First-principles data

compound  symmetry  system  method  remark  result
Ba2LaTaO6  C2/m  -  DFT-HSE06  -  computed smallest direct gap 5.23 eV; ρ 7.12 g/cm³; decomposition energy (negative if stable) -14 meV atom⁻¹
trigonal potassium aluminum molybdate (KAlMo₂O₈)  P3̄m1  -  DFT-HSE06  -  computed smallest direct gap 5.42 eV; computed band gap with SOC 5.41 eV
triclinic Zr₁₅GeO₃₂  P1  -  DFT-r2SCAN  -  net spin moment 0.00 μB/atom
YZrNi2  Pmma  -  DFT-r2SCAN  -  net spin moment 0.00 μB/atom
hexagonal V₃SiC₂  P6₃/mmc  -  DFT-PBEsol  -  V/N 10.3 Å3/atom
tetragonal PuMgSb₂  P4/nmm  -  DFT-r2SCAN  -  ρ 7.95 g/cm³; decomposition energy (negative if stable) 40 meV atom⁻¹; cohesive energy E_c 3.21 eV/atom; density of states at the Fermi energy 1.09 per eV per atom
cubic Cd₈Te₇Se  F4̄3m  start: r²SCAN  GW (G0W0 from r2SCAN)  -  computed E_g 1.60 eV
orthorhombic Er₂AlTe  Cmcm  -  DFT-HSE06  4f levels left out  computed E_g 0.00 eV
LuRh3B  Pm-3m  -  DFT-PBEsol  -  E_f -0.80 eV/atom
tetragonal HoCu₂Si₂  I4/mmm  -  DFT-r2SCAN  -  V/N 15.4 Å3/atom
orthorhombic Ti₄ZnN₂(023) surface  Cmcm  -  DFT-r2SCAN  -  vacuum work function 3.63 eV
orthorhombic Ca₆Pt₅  Immm  -  DFT-r2SCAN  -  net spin moment 0.00 μB/atom
hexagonal barium gallate (BaGa₂O₄)  P6₃  -  DFT-HSE06  -  computed E_g 4.84 eV
Sr2TaO3N  Immm  -  r2SCAN+rVV10  -  E_f -2.81 eV/atom
half-Heusler lanthanum platinum bismuthide  -  -  r2SCAN+rVV10  -  E_f -1.15 eV/atom
monoclinic Sn₃GeO₅  P2₁  Zn(Ge)  r2SCAN, against HSE06's band edges  -  deepest defect transition level, from the nearer of the VBM and CBM 0.50 eV